DFT-r2SCAN predicts that the 10 non-hydroxyl O atoms (those within 4 Å of the defect) at interstitial H (charge -1; as a hydroxyl; nearest metals Zn at 2.6 Å, In at 2.8 Å, In at 2.8 Å, Zn at 2.9 Å and Zn at 3.1 Å) in amorphous InGaZnO4 with a low mass density of 4.75 g cm⁻³ (remark: not checked against measurements; a learned potential made the glass; it may ionize in a larger cell; metals trap two of the electrons, and in HSE06 such forms are almost never as stable as charge +1; without the cell's charged background, about 0.2 eV higher per unit of positive charge) has an average initial-state O 1s BE shift vs. the same atoms in the defect-free cell of -0.16 eV.